| crystal | symmetry | case | theory | average outward movement of the atoms coordinating the defect site [Å] | largest displacement of a host atom [Å] |
|---|---|---|---|---|---|
| ordered W$_{0.5}$Mo$_{0.5}$N | P3m1 | neutral point defect V$_\text{W}$, +1% biaxial strain in the (0001) plane, 36-atom supercell | DFT (PBE) | 0.081 | 0.145 |
| ScInN2 | R-3m | neutral Sc vacancy, 32-atom cell | DFT (PBE) | 0.141 | 0.142 |
| ordered Hf$_{0.25}$Zr$_{0.25}$Ti$_{0.5}$N | Pmm2 | neutral point defect V$_\text{Zr}$, 32-atom host supercell | DFT (PBEsol) | 0.058 | 0.073 |
| Nb$_3$VSe$_8$ | P3m1 | neutral point defect Vac$_\text{Nb}$ (site 1 of 3), 36-atom host supercell | PBE+D3(BJ) | -0.075 | 0.108 |